When P-4m2 InAlP2 doped with 1.4×10²¹ cm⁻³ Mg (12.5% of the In sites) (ordered alloy, periodically repeated neutral dopants, lattice constants fixed at the undoped r2SCAN values, no SOC) is calculated with TASK on r²SCAN geometries (remark: not checked against measurements), the rms hole–impurity matrix element times supercell volume at momentum transfer 0.78 Å⁻¹, 0.21 eV from the band edge is 34 eV Å³.
We ran LAK on r²SCAN geometries on F-43m AlSb containing 5.4×10²⁰ cm⁻³ of Be_Al defects (3.12% of Al sites) (periodic doping, neutral charge state, lattice vectors held at pristine r2SCAN+rVV10 values, SOC off) (remark: not checked against measurements) and found that its rms hole–impurity matrix element times supercell volume at momentum transfer 0.51 Å⁻¹, 0.21 eV from the band edge is 33 eV Å³.
We ran TASK on r²SCAN geometries on crystalline GaAlAs2 (P-4m2) with 3.4×10²⁰ cm⁻³ of Be impurities at 3.12% Al-site occupancy (ordered alloy, periodically repeated neutral dopants, lattice constants fixed at the undoped r2SCAN values, no SOC) (remark: not checked against measurements) and found that its rms hole–impurity matrix element times supercell volume at momentum transfer 0.48 Å⁻¹, 0.17 eV from the band edge is 37 eV Å³.
When Hg-substituted InP (F-43m, In-site dopant fraction 6.25%, dopant concentration 1.2×10²¹ cm⁻³) (periodic doping, neutral charge state, lattice vectors held at pristine r2SCAN+rVV10 values, SOC off) is calculated with r2SCAN meta-GGA (remark: not checked against measurements), the rms hole–impurity matrix element times supercell volume at momentum transfer 0.76 Å⁻¹, 0.25 eV from the band edge is 100 eV Å³.